Formula  Symmetry  Case  Functional  Remark  Result
Cu$_2$InGaSe$_4$  No. 121  Zn at the Ga position, 1/4 substitution  HSE06 hybrid DFT  doubtful: it includes the strain energy of another functional's geometry  substitution energy E$_{sub}$ 0.70 eV
CaMnOS  No. 36  -  HSE06 hybrid DFT  not the ground state  theoretical maximum bandgap in the neighbourhood of the Fermi energy 2.846 eV; theoretical HOMO-LUMO gap 2.846 eV; largest local spin magnetic moment μ$_{spin}$ 4.153 Bohr magnetons
YPSe4  P-1  -  HISS  -  theoretical band-gap energy 2.35 eV
CoNiCu$_3$  -  thin film exposing the (11-20) face, ≈7 Å thick, Co → Pt substitution at the outermost Co sites  r2SCAN meta-GGA  -  net magnetization 0.33 μ_B/atom
Ca$_2$LaAg$_2$Ge$_2$  No. 166  (11-20) face, 11.4-Å-thick slab  r2SCAN meta-GGA  -  D(E) averaged from about 0.2 eV below to about 0.2 eV above E$_F$ 0.447 states/eV per atom
CoAu$_2$Cu$_3$Sn$_6$  No. 156  Ni at the Cu position (next to 1 Co, 1 Cu and 6 Sn), 1/9 substitution  r2SCAN meta-GGA  -  a 4.131 angstrom; lattice constant c 15.75 angstrom; average of the 8 shortest interatomic distances from the doping site 2.614 angstrom; relative variation of the volume per atom -0.441 %
K$_3$YB$_2$O$_6$  No. 58  S at the O position (site 2 of 2), 1/24 substitution  HSE06 hybrid DFT  doubtful: the cell isn't fully relaxed  theoretical maximum bandgap in the neighbourhood of the Fermi energy 4.458 eV; theoretical HOMO-LUMO gap 4.458 eV
trimanganese silicide  No. 225  Rh at the Si position, 1/8 substitution  r2SCAN meta-GGA  -  a 5.824 angstrom; average of the 8 shortest interatomic distances from the doping site 2.546 angstrom; relative variation of the volume per atom 14.34 %
Sr4PbS5  I4/mmm  Sb substituting for S (next to 6 Sr), 1 in 25  DFT (PBEsol)  -  total spin moment per cell 1 Bohr magnetons; largest local spin magnetic moment μ$_{spin}$ 0.461 Bohr magnetons
Ta$_4$MoSe$_{10}$  No. 8  Bi at the Ta position (site 3 of 4), 1/12 substitution  PET-OMAD-S (machine-learned potential)  doubtful: it includes the strain energy of another functional's geometry  substitution energy E$_{sub}$ 3.64 eV
SrCdSbBr  No. 166  As at the Sb position, 1/8 substitution  HSE06+D3(BJ)  doubtful: it includes the strain energy of another functional's geometry  substitution energy E$_{sub}$ -0.23 eV
BaSrCdAs$_2$  No. 36  -  DFT (PBEsol)  -  polycrystalline shear wave velocity 2.147 km s⁻¹; elastic-constant Debye temperature T$_D$ 229.8 K